| compound | symmetry | system | functional | remark | nuclear quadrupole coupling constant CQ of ⁴⁷Ti [MHz] | EFG asymmetry parameter η |
|---|---|---|---|---|---|---|
| rutile TiO2 | P42/mnm | Pd on Ti's site, charge +2, spin 1, about Cs symmetry, nucleus: Ti with 6 O at 1.82 to 2.18 Å, 2.18 Å from the atom with the most spin, mean of 2 alike | HSE06 hybrid DFT | not checked against measurements; a lower, rearranged state exists | -19.0 | 0.72 |